Q: What does LDA give for Ca3SiO5 (I4/mcm) (remark: doubtful)?
A: The harmonic mean of the directional hole effective masses is 1.166 m_e.

Task: estimate the evGW0@r²SCAN result for PbZnS2 (I-42d).
Answer: calculated band gap 1.81 eV

Q: What does mBEEF give for MgGaB4 (P6/mmm)?
A: The formation enthalpy is 0.09 eV/atom.

Q: What does DD-RSH-CAM give for C10H10F6ClN2P (C2/m) (shear strain of +4.5% between the [100] and [010] directions) (remark: doubtful: the differences between the cells may be largely numerical noise or rounding)?
A: The calculated E_g (direct) is 7.623 eV.